Simulation summary

| crystal | symmetry | system | theory | mean distance to the nearest neighbour [Å] | distance between the film's outermost nuclei [Å] | shortest distance between two atoms [Å] |
|---|---|---|---|---|---|---|
| corundum-type In2O3 | R-3c | (11-20) surface, 8.3 Å film | hybrid DFT (HSE06) | 2.084 | 7.619 | 2.002 |
| (11-20) Co₅Cu surface | P-6m2, hexagonal | 6.2 Å slab | DFT (r2SCAN) | 2.380 | 4.896 | 2.347 |
| (110) SrCaAuAl surface | Amm2, orthorhombic | 9.4 Å slab | DFT (r2SCAN) | 2.862 | 8.098 | 2.538 |
| (10-10) Mg₃Y₃PdCu₂ surface | P-62m, hexagonal | 6.4 Å slab | DFT (r2SCAN) | 2.766 | 4.930 | 2.623 |